Task: estimate the r2SCAN+rVV10 result for UH4C8O6 (P-1).
Answer: elastic stiffness constant C11 44.4 GPa, elastic stiffness constant C12 20.0 GPa, elastic stiffness constant C13 36.6 GPa, elastic stiffness constant C22 29.8 GPa, elastic stiffness constant C23 35.6 GPa and elastic stiffness constant C33 73.7 GPa

Q: What does r2SCAN+rVV10 give for C5H12CdCl3N (Cc)?
A: The elastic stiffness constant C44 is 8.8 GPa, the elastic stiffness constant C55 is 9.7 GPa, the elastic stiffness constant C66 is 11.0 GPa, the elastic stiffness constant C15 is -0.6 GPa, the elastic stiffness constant C25 is -0.5 GPa and the elastic stiffness constant C35 is -4.5 GPa.

Q: What does r2SCAN give for VMo2S4 (C2/m)?
A: The elastic stiffness constant C46 is 12.0 GPa.

Task: estimate the r2SCAN+rVV10 result for Y3InO (Ama2).
Answer: elastic stiffness constant C11 126 GPa, elastic stiffness constant C12 36.4 GPa, elastic stiffness constant C13 40.1 GPa, elastic stiffness constant C22 99.3 GPa, elastic stiffness constant C23 31.9 GPa and elastic stiffness constant C33 93.1 GPa

Q: What does r2SCAN+rVV10 give for AgNb2F12 (P-1)?
A: The elastic stiffness constant C45 is -2.1 GPa, the elastic stiffness constant C46 is -0.8 GPa and the elastic stiffness constant C56 is -2.9 GPa.

Task: estimate the r2SCAN+rVV10 result for PbSb2Te4 (R-3m).
Answer: elastic stiffness constant C11 76.0 GPa, elastic stiffness constant C12 18.2 GPa, elastic stiffness constant C13 21.1 GPa, elastic stiffness constant C33 37.6 GPa, elastic stiffness constant C44 26.5 GPa and elastic stiffness constant C14 13.4 GPa

Q: What does r2SCAN give for anhydrous sodium thiosulfate (Na2S2O3) (P21/c)?
A: The elastic stiffness constant C46 is 2.4 GPa.

Task: estimate the r2SCAN+U result for double perovskite Ba2NiOsO6.
Answer: elastic stiffness constant C11 206 GPa, elastic stiffness constant C12 115 GPa and elastic stiffness constant C44 87.2 GPa

Task: estimate the r2SCAN result for ZnTe6O13 (R-3).
Answer: elastic stiffness constant C11 107 GPa, elastic stiffness constant C12 26.1 GPa, elastic stiffness constant C13 14.3 GPa, elastic stiffness constant C33 112 GPa, elastic stiffness constant C44 19.0 GPa and elastic stiffness constant C14 3.4 GPa

Task: estimate the r2SCAN result for Mn2FeInC (P4/mmm).
Answer: elastic stiffness constant C11 241 GPa, elastic stiffness constant C12 51.5 GPa, elastic stiffness constant C13 77.8 GPa, elastic stiffness constant C33 277 GPa, elastic stiffness constant C44 70.2 GPa and elastic stiffness constant C66 59.5 GPa

Q: What does r2SCAN+rVV10 give for TaTeS (P21/m)?
A: The elastic stiffness constant C44 is 18.1 GPa, the elastic stiffness constant C55 is 7.3 GPa, the elastic stiffness constant C66 is 50.2 GPa, the elastic stiffness constant C15 is -1.3 GPa, the elastic stiffness constant C25 is -4.3 GPa and the elastic stiffness constant C35 is 4.0 GPa.

Task: estimate the r2SCAN result for La2PdSn3 (Cm).
Answer: elastic stiffness constant C11 112 GPa, elastic stiffness constant C12 55.2 GPa, elastic stiffness constant C13 35.4 GPa, elastic stiffness constant C22 116 GPa, elastic stiffness constant C23 54.5 GPa and elastic stiffness constant C33 108 GPa